formula, case, method, remark, result
low-density a-InGaZnO₄ (ρ = 5.24 g/cm³), "O atom (bonded to 2 Ga and 1 Zn; 2.56 Å from the defect) at interstitial H (charge -1; as H on metal; nearest metals Ga at 1.5 Å, Ga at 2.8 Å, Zn at 3.0 Å, Ga at 3.1 Å and Zn at 3.7 Å)", r²SCAN, such values missed their lab check; a learned potential made the glass; usually not the lowest form at this charge, ¹⁷O QCC (C_Q) 4.93 MHz; EFG asymmetry parameter η 0.53
amorphous indium-zinc oxide (1:3 In:Zn), "O atom (bonded to 1 In and 3 Zn; 3.89 Å from the defect) at an O vacancy (charge 0; the missing O was bonded to 1 In and 3 Zn; nearest metals Zn at 1.4 Å, Zn at 1.8 Å, In at 2.0 Å, Zn at 2.5 Å and Zn at 3.1 Å)", HSE06 on r2SCAN geometries, such values missed their lab check; a learned potential made the glass; the structure isn't a minimum in HSE06, ¹⁷O QCC (C_Q) 2.76 MHz
"In-Ga-Zn oxide (amorphous, 5:1:3 metal atomic ratio)", "O atom (bonded to 2 In, 1 Ga and 1 Zn at 1.90 to 2.30 Å), melt-quench model no. 3, without defects", HSE06 on r2SCAN geometries, such values missed their lab check; a learned potential made the glass, ¹⁷O QCC (C_Q) 2.11 MHz
"In-Ga-Zn oxide (amorphous, 4:2:3 metal atomic ratio)", "O atom (bonded to 2 In and 2 Zn; 2.80 Å from the defect) at interstitial H (charge -1; as H on metal; nearest metals Zn at 1.7 Å, Zn at 1.8 Å, In at 2.4 Å, In at 3.2 Å and Ga at 3.2 Å)", r²SCAN, such values missed their lab check; a learned potential made the glass; usually not the lowest form at this charge; includes a lasting rearrangement of the glass, ¹⁷O QCC (C_Q) 2.78 MHz; EFG asymmetry parameter η 0.77
"In-Ga-Zn oxide (amorphous, 1:3:2 metal atomic ratio)", "O atom (bonded to 2 Ga and 1 Zn at 1.79 to 2.05 Å), melt-quench model no. 1, without defects", r²SCAN, "such values missed their lab check; a learned potential made the glass; the sign means little, as η is near 1", ¹⁷O QCC (C_Q) -5.31 MHz; EFG asymmetry parameter η 0.97
"In-Ga-Zn oxide (amorphous, 5:1:6 metal atomic ratio)", "O atom (bonded to 4 In at 2.13 to 2.56 Å), melt-quench model no. 1, without defects", LAK on r2SCAN geometries, such values missed their lab check; a learned potential made the glass, ¹⁷O QCC (C_Q) 3.86 MHz
amorphous In-Ga-Zn oxide (In:Ga:Zn = 4:1:1), "O atom (bonded to 3 In and 1 Ga at 1.98 to 2.32 Å), defect-free, quenched sample 4", r2SCAN with semicore states, such values missed their lab check; a learned potential made the glass, ¹⁷O QCC (C_Q) 2.19 MHz
"In-Ga-Zn oxide (amorphous, 3:1:2 metal atomic ratio)", "O atom (bonded to 2 In and 2 Zn at 1.96 to 2.22 Å), melt-quench model no. 4, without defects", LAK on r2SCAN geometries, such values missed their lab check; a learned potential made the glass, ¹⁷O QCC (C_Q) -1.25 MHz
Ga₂O₃ in the amorphous state, "O atom (bonded to 3 Ga; 2.94 Å from the defect) at an O vacancy holding two H (charge +2; as one H on metal and a hydroxyl; the missing O was bonded to 3 Ga; nearest metals Ga at 1.8 Å, Ga at 1.9 Å, Ga at 2.2 Å, Ga at 2.8 Å and Ga at 2.9 Å)", r²SCAN, such values missed their lab check; a learned potential made the glass, ¹⁷O QCC (C_Q) 6.24 MHz; EFG asymmetry parameter η 0.70
"In-Ga-Zn oxide (amorphous, 1:3:6 metal atomic ratio)", "O atom (bonded to 1 In, 1 Ga and 1 Zn; 3.08 Å from the defect) at interstitial H (charge +1; as a hydroxyl; nearest metals Ga at 2.4 Å, In at 2.6 Å, In at 2.6 Å, Zn at 2.7 Å and Zn at 2.9 Å)", r²SCAN, such values missed their lab check; a learned potential made the glass, ¹⁷O QCC (C_Q) 5.08 MHz; EFG asymmetry parameter η 0.46
amorphous indium-gallium oxide (3:1 In:Ga), "O atom (bonded to 3 In and 1 Ga; 2.76 Å from the defect) at an O vacancy (charge 0; the missing O was bonded to 3 In and 1 Ga; nearest metals Ga at 1.6 Å, In at 1.9 Å, In at 2.4 Å, In at 2.5 Å and In at 3.7 Å)", r²SCAN, "such values missed their lab check; a learned potential made the glass; the sign means little, as η is near 1", ¹⁷O QCC (C_Q) 2.68 MHz; EFG asymmetry parameter η 0.96
In₂O₃ in the amorphous state, "O atom (bonded to 3 In; 3.26 Å from the defect) at an O vacancy holding two H (charge +2; as one H on metal and a hydroxyl; the missing O was bonded to 4 In; nearest metals In at 2.1 Å, In at 2.5 Å, In at 2.8 Å, In at 2.9 Å and In at 3.5 Å)", HSE06 on r2SCAN geometries, such values missed their lab check; a learned potential made the glass, ¹⁷O QCC (C_Q) 4.43 MHz
"In-Ga-Zn oxide (amorphous, 2:2:1 metal atomic ratio)", "O atom (bonded to 1 In, 2 Ga and 1 Zn at 1.89 to 2.21 Å), melt-quench model no. 5, without defects", LAK on r2SCAN geometries, "such values missed their lab check; a learned potential made the glass; the sign means little, as η is near 1", ¹⁷O QCC (C_Q) 1.29 MHz
amorphous indium-gallium oxide (1:1 In:Ga), "O atom (bonded to 2 In and 1 Ga; 2.85 Å from the defect) at an O vacancy (charge +2; the missing O was bonded to 2 In and 1 Ga; nearest metals In at 2.1 Å, In at 2.7 Å, Ga at 3.0 Å, Ga at 3.1 Å and Ga at 3.2 Å)", LAK on r2SCAN geometries, such values missed their lab check; a learned potential made the glass; includes a lasting rearrangement of the glass, ¹⁷O QCC (C_Q) 5.45 MHz
amorphous In-Ga-Zn oxide (In:Ga:Zn = 1:1:2), "O atom (bonded to 1 In and 2 Zn at 1.83 to 2.04 Å), defect-free, quenched sample 6", LAK on r2SCAN geometries, such values missed their lab check; a learned potential made the glass, ¹⁷O QCC (C_Q) 4.48 MHz
"In-Ga-Zn oxide (amorphous, 2:1:3 metal atomic ratio)", "O atom (bonded to 1 In, 1 Ga and 1 Zn; 3.24 Å from the defect) at an O vacancy holding one H (charge +1; as H on metal; the missing O was bonded to 2 In, 1 Ga and 1 Zn; nearest metals In at 2.1 Å, In at 2.3 Å, Ga at 2.3 Å, Zn at 3.0 Å and Zn at 3.4 Å)", r²SCAN, such values missed their lab check; a learned potential made the glass, ¹⁷O QCC (C_Q) 4.46 MHz; EFG asymmetry parameter η 0.82
"In-Ga-Zn oxide (amorphous, 10:1:1 metal atomic ratio)", "O atom (neighbours Zn at 1.99 Å (which has 4 O), Zn at 2.07 Å (5 O), In at 2.13 Å (4 O), In at 2.16 Å (4 O); 2.43 Å from the defect) at an O vacancy (charge 0; the missing O was bonded to 4 In; nearest metals In at 2.0 Å, In at 2.0 Å, In at 2.5 Å, In at 3.0 Å and Zn at 3.4 Å)", r²SCAN, such values missed their lab check; a learned potential made the glass; it may ionize in a larger cell, ¹⁷O QCC (C_Q) 1.56 MHz; EFG asymmetry parameter η 0.43
amorphous gallium-zinc oxide (1:2 Ga:Zn), "O atom (bonded to 1 Ga and 3 Zn at 1.87 to 2.01 Å), melt-quench model no. 2, without defects", LAK on r2SCAN geometries, such values missed their lab check; a learned potential made the glass, ¹⁷O QCC (C_Q) 1.12 MHz
amorphous In-Ga-Zn oxide (In:Ga:Zn = 3:1:1), "O atom (bonded to 3 In and 1 Ga; 2.88 Å from the defect) at interstitial H (charge -1; as H on metal; nearest metals In at 1.8 Å, Ga at 1.8 Å, In at 3.1 Å, Ga at 3.1 Å and In at 3.4 Å)", r²SCAN, such values missed their lab check; a learned potential made the glass; usually not the lowest form at this charge, ¹⁷O QCC (C_Q) -2.10 MHz; EFG asymmetry parameter η 0.84